Computed values

## amorphous Ga-Zn mixed oxide with a molar Ga-to-Zn ratio of 1:5, Zn atom (neighbours O at 1.92, 1.97, 2.01 and 2.06 Å; nearest metal Zn at 2.76 Å; 4.6 Å from the defect) at an O vacancy (charge +1; the missing O was bonded to 1 Ga and 2 Zn; nearest metals Ga at 1.7 Å, Zn at 1.9 Å, Zn at 2.0 Å, Ga at 3.1 Å and Zn at 3.2 Å)
DFT-r2SCAN results
remark: a learned potential made the glass; this form is never the stable one in HSE06
net s spin on the atom (in its PAW sphere): 0.002 electrons
net p spin on the atom (in its PAW sphere): 0.003 electrons
net d spin on the atom (in its PAW sphere): 0.003 electrons